First-principles data

According to r2SCAN meta-GGA, La25Ti (space group P63/m) has a formation energy per atom of 0.02 eV atom⁻¹. According to r2SCAN+rVV10, Ba2CaGa2N4 (space group Pnna) has a modulus of rigidity (G) of 35 GPa and a Young's modulus E of 92 GPa. At the HSE06 hybrid DFT level, Ba$_4$OSe$_3$ (space group Pmmn) shows a volume of 33.4 Å3/atom. According to HSE06 hybrid DFT, RuVO2F6 (space group C2) has a calculated min. direct gap of 2.20 eV and a calculated band gap including spin-orbit coupling of 2.16 eV. According to r2SCAN+rVV10, ZnInSbTe (space group Pmn2$_1$) has a formation energy per atom of -0.34 eV atom⁻¹. At the r2SCAN meta-GGA level, the (111) surface of thorium silicide ThSi (space group Cmcm) shows a work function φ of 3.42 eV. At the r2SCAN meta-GGA level, A15 Zr3Au (space group Pm-3n) shows a formation energy per atom of -0.38 eV atom⁻¹. According to r2SCAN meta-GGA, a neutral N monovacancy in Li$_2$B$_3$C$_2$N (space group Cmcm) has a change in net magnetic moment per vacancy of 1 μ_B. According to r2SCAN+U, K2FeTiO4 (space group Pca21) has a magnetic moment per atom of 0.00 μB per atom. At the r2SCAN meta-GGA level, RhCu3Be4 (space group P4/mmm) shows a formation energy per atom of -0.26 eV atom⁻¹. According to r2SCAN meta-GGA, Cu3WAsSe3 (space group P2) (no spin) has a formation energy per atom of -0.29 eV atom⁻¹. According to r2SCAN+rVV10, K$_2$Ag$_8$MnAl$_5$F$_{28}$ (space group P4/m) has a theoretical density of 4.97 g/cm3, a formation energy with respect to competing phases of 17 meV per atom and a crystal binding energy relative to isolated atoms of 4.46 eV atom⁻¹.